First-principles data

| formula | symmetry | system | functional | remark | ²⁷Al Fermi contact coupling A_iso [MHz] | axial hyperfine coupling constant b of ²⁷Al with A∥ = a + 2b [MHz] |
|---|---|---|---|---|---|---|
| α-Al2O3 | R-3c | Sb on Al's site, charge -1, spin 1/2, about C3 symmetry, nucleus: Al with 6 O at 1.88 to 2.00 Å, 3.17 Å from the atom with the most spin | r2SCAN on HSE06 geometries | the isotropic part lacks core polarization | -4.54 | 1.76 |